First-principles data

BaZnGa2Si in Imm2, (001) surface, ending in Ga over ZnGa by DFT-r2SCAN => work function Φ 4.25 eV
Ba2IrO5 (101) in Pnma, terminated by 2 O, with Ba beneath by DFT-r2SCAN => sphere-integrated magnetisation of the outermost iridium atoms 0.94 μB
ThCl4 in I41/amd, Cl self-interstitial (Cl_i), Δμ at the growth limit of lowest defect ΔHf by r2SCAN+rVV10 with HSE06 band edges => E_form at the VBM (q = +1) 0.80 eV, E_form at the VBM (q = 0) 2.01 eV, E_form at the VBM (q = -1) 2.99 eV
zircon-type ErVO4 (110), terminated by 2 O, with ErV beneath, from the bulk band edges by DFT-r2SCAN (remark: 4f levels left out) => E_vac − E_CBM 4.93 eV
Sr2CuZnO2Se2 (10-10) in P3m1, terminated by CuO (out of CuZnO2), with SrSe beneath by DFT-r2SCAN => work function Φ 4.87 eV
LaCuTeS (11-1) in P21/c, Te-terminated, with Cu beneath by DFT-r2SCAN => surface energy 0.49 J/m^2
hexagonal BN, Na interstitial migration, 1+ charge state by RPA+ on r2SCAN's orbitals (remark: this method missed its lab check) => activation energy for migration in the (0 0 1) plane 0.32 eV
Mg3Sb2 (01-11) in P-3m1, Sb-terminated, with Mg beneath, from the bulk band edges by DFT-HSE06 => E_vac − E_CBM 4.56 eV; vs measured: Mg3Sb2 (P-3m1): electron affinity 3 eV
Na6CoSe4 (11-20) in P63mc, terminated by Na (out of NaSe), with Se (out of NaSe) and Na beneath, from the bulk band edges by DFT-r2SCAN => E_vac − E_CBM 1.74 eV
alpha-GaN, pair made of a C substitutional on N and a Mn substitutional on Ga (C_N–Mn_Ga) by DFT-HSE06 => defect magnetic moment μ in the q = +1 state 2 μB, defect magnetic moment μ in the q = 0 state 3 μB, defect magnetic moment μ in the q = -1 state 4 μB, defect magnetic moment μ in the q = -2 state 5 μB
Sr7Ru4O19 (010) in C2/m, terminated by a half-occupied layer of O, with Sr7Ru4O7, 12 O and Sr7Ru4O7 beneath by DFT-r2SCAN => work function Φ 5.27 eV
LaAuGe in P63mc, Au–Ge exchange defect, charge: 0 by DFT-r2SCAN => formation energy of a close antisite pair 0.79 eV
zinc-blende GaAs in F-43m, O on As's site next to Se on As's site by DFT-HSE06 (remark: the host may rearrange around O_As–Se_As(0)) => metastable trap level Et − Ev (1+/0) 0.14 eV, metastable donor ionization energy (1+/0) 1.21 eV
LaZn3As3 in Pnma, neutral Zn vacancy defect (Vac_Zn), 4c position, (x, y, z) = (0.43, 0.25, 0.96), zinc-rich environment by DFT-r2SCAN => unrelaxed defect formation energy 1.55 eV, change in net magnetisation 0.0 μB
ordered AlSb0.5As0.5 (100) in P-4m2, AlSb-terminated, with AlAs beneath and, on the other side, AlAs-terminated, with AlSb beneath by r2SCAN+rVV10 => mean surface energy γ 0.81 J/m^2, average tensile surface stress (τ11 + τ22)/2 0.6 N/m
Y3BiO3 in C2/m, Zr on Y's site, site 4i at 0.13 0 0.9 by DFT-HSE06 (remark: further charges may be stable) => trap level Et − Ev (1+/0) 0.20 eV, donor ionization energy (1+/0) 0.51 eV, acceptor ionization energy (0/1−) 0.27 eV, trap depth Ec − Et (0/1−) 0.45 eV, trap level Et − Ev (1−/3−) 0.42 eV, trap depth Ec − Et (1−/3−) 0.29 eV